We ran MACE-MPA-0 (machine-learned potential) on the neutral Ni vacancy in rhombohedral AuNi (R$\bar{3}$m) (32-atom cell, Au-rich) and found that its defect formation energy is 0.85 eV.
When the neutral Mo vacancy (site 1 of 2) in trigonal MoWN$_2$ (P3m1) (under -2% of biaxial strain in the (0001) plane, 32-atom cell, from the pure elements) is calculated with PW91 (remark: doubtful: it includes the strain energy of another functional's geometry), the defect formation energy is 0.19 eV.
We ran DFT (LDA) on the neutral O vacancy (3-fold site) in monoclinic zirconium(IV) oxide (P2$_1$/c) (24-atom cell, Zr-rich) (remark: doubtful: it includes the strain energy of another functional's geometry) and found that its defect formation energy is 1.01 eV.
We ran DFT (PBE) on the neutral S vacancy (site 2 of 5) in monoclinic HgCd$_4$S$_5$ (Cm) (30-atom cell, from the pure elements) and found that its defect formation energy is 1.18 eV.
When the neutral W vacancy (site 3 of 3) in trigonal MoW$_3$N$_4$ (P3m1) (32-atom cell, from the pure elements) is calculated with WC (remark: doubtful: it includes the strain energy of another functional's geometry), the defect formation energy is 2.04 eV.
When the neutral Si vacancy in orthorhombic PbHgPt$_{10}$Si$_2$ (Pmmm) (28-atom cell, from the pure elements) is calculated with DFT (PBEsol), the defect formation energy is 4.52 eV.
We ran DFT (r2SCAN) on a neutral Co vacancy in YCoGa5 (P4/mmm) (28-atom cell, from the pure elements) (remark: doubtful: it includes the strain energy of another functional's geometry) and found that its defect formation energy is 1.74 eV.
When neutral Co on the Si site (site 1 of 2) in orthorhombic PtCoSi$_2$ (Pmn2$_1$) (32-atom cell, from the pure elements) is calculated with DFT (PBEsol), the defect formation energy is 2.77 eV.
When a neutral In-on-Al antisite in InGaAlAs3 (P3m1) (24-atom cell, from the pure elements) is calculated with rVV10 (remark: doubtful: it includes the strain energy of another functional's geometry), the defect formation energy is 0.86 eV.
When neutral Sb on the Te site in rhombohedral BiSbSe$_2$Te (R3m) (35-atom cell, from the pure elements) is calculated with r2SCAN+D3(BJ), the defect formation energy is 1.17 eV.
When the neutral Hf vacancy in tetragonal hafnium zirconate (P$\bar{4}$m2) (24-atom cell, from the pure elements) is calculated with MACE-MPA-0+D3(BJ) (machine-learned potential), the defect formation energy is 16.47 eV.
We ran DFT (PBEsol) on neutral Mn on the Be site in cubic CoMnBe$_2$ (Fm$\bar{3}$m) (32-atom cell, from the pure elements) (remark: doubtful) and found that its defect formation energy is 0.74 eV.
When a neutral H interstitial in ZrN (I4/mmm) (under -0.75% of biaxial strain in the (001) plane, 32-atom cell, Zr-rich) is calculated with DFT (LDA) (remark: doubtful: it includes the strain energy of another functional's geometry), the defect formation energy is 1.05 eV.
When a neutral Ni vacancy (site 4 of 5) in Pt3Ni5Si8 (Pm) (32-atom cell, from the pure elements) is calculated with MACE-MPA-0 (machine-learned potential), the defect formation energy is 1.78 eV.
When the neutral Ti vacancy (site 1 of 3) in orthorhombic V$_3$Ti$_5$Si$_8$ (Cmmm) (32-atom cell, from the pure elements) is calculated with DFT (LDA) (remark: doubtful: it includes the strain energy of another functional's geometry), the defect formation energy is 1.95 eV.
We ran PET-OMat-S (machine-learned potential) on neutral Se on the Hg site in rhombohedral HgCd$_3$Se$_4$ (R3m) (32-atom cell, from the pure elements) and found that its defect formation energy is 1.53 eV.